Computed values

Compound; Space group; Case; Functional; Remark; VBM depth below vacuum [eV]
Rb3HCl2; -; film with its surfaces parallel to the (11-20) planes, approximately 9 Å thick, {110} in cubic notation, with thallium replacing the outermost rubidium; HSE06; -; 4.69
Cd2Hg2ZnS5; Cm; (0 1 0) face, 8.1 Å thick; r2SCAN; -; 6.08
Sr2RuH6; Fm-3m; (1 1 0) face, 8.0 Å thick; HSE06; -; 4.74
Ge6SnSe8; -; neutral Se vacancy (next to 2 Ge and 1 Sn) in a sheet, 30-atom cell; r2SCAN; -; 5.43
RhNbO4; I41md; (100) surface, 10.1 Å film; HSE06; -; 6.81
MgCuP; F-43m; (110) surface, 8.2 Å film; N12-SX; -; 3.79
K2SrZn2S4; C2/m; (0 1 0) face, 6.0 Å thick; PBEsol; -; 2.90
InAl4As3Sb2; Cm; (0 1 0) face, 6.3 Å thick; rVV10; -; 5.24
K2NaIrH6; Fm-3m; (110) surface, 8.5 Å film; PBEsol; -; 4.23
AlGa2N3; Cmc21; (1 0 0) face, 14.2 Å thick; LDA; -; 6.24
germanium selenide; -; 2D sheet; HISS; doubtful; 6.37
wurtzite cadmium oxide; -; (11-20) face, 7.2 Å thick; PBEsol+D3; -; 6.01
In3Al2N2P3; Imm2; (010) surface, 7.7 Å film; TASK; -; 4.86
strontium hexafluorotitanate; R-3m; (11-20) face, 3.6 Å thick; HISS; -; 11.66
InScO3; P63/mmc; (11-20) face, 6.9 Å thick; PBEsol; -; 5.30
Na2TiTeO6; R-3; (11-20) face, 5.4 Å thick; r2SCAN; -; 6.31